Calculated properties

1. GaPd2Zr (space group Fm-3m), (111)-oriented surface, Ga-terminated, with Pd beneath: r2SCAN vacuum work function 4.51 eV